At the PBEsol on HSE06 geometries level, the Si-Cl pair (Si_{C}–Cl_{C}) in 4H-silicon carbide (space group P6₃mc, hexagonal) (4H polytype, charge +2, spin 1/2, on the hexagonal site of C and the quasi-cubic site of C, about Cs symmetry, nucleus: Si with 4 C at 1.88 to 1.92 Å and 1 Si at 2.62 Å, 2.62 Å from the atom with the most spin) shows a local spin population from Voronoi analysis of 0.049 electrons. At the PBEsol on HSE06 geometries level, the Ta-Lu pair (Ta_{Hf}–Lu_{Hf}) in monoclinic hafnia (charge +1, spin 1/2, about C1 symmetry, nucleus: Lu with 7 O at 2.15 to 2.33 Å, part of the defect, 2.33 Å from the atom with the most spin) shows a local spin population from Voronoi analysis of 0.006 electrons. At the DD-PBE0 on HSE06 geometries level, interstitial vanadium (V, which isn't a vacancy) in diamond-cubic Ge (space group Fd-3m) (at the measured lattice, charge +1, spin 2, about Td symmetry, nucleus: Ge with 4 Ge at 2.45 to 2.51 Å and 1 V at 2.85 Å, 2.85 Å from the atom with the most spin, mean of 6 alike) (remark: a mean over unlike nuclei or directions) shows a local spin population from Voronoi analysis of 0.071 electrons. At the r²SCAN on HSE06 geometries level, the N-N pair (N_{O}–N_{O}) in HZO (space group Pc, monoclinic) (polar orthorhombic phase, Hf and Zr in alternate (001) planes, charge +1, spin 1/2, on the O site with 1 Hf and 2 Zr at a mean 2.11 Å and the O site with 1 Hf and 2 Zr at a mean 2.11 Å, about C1 symmetry, nucleus: Hf with 6 O at 2.04 to 2.25 Å and 1 N at 2.34 Å, 3.18 Å from the atom with the most spin) shows a local spin population from Voronoi analysis of 0.036 electrons.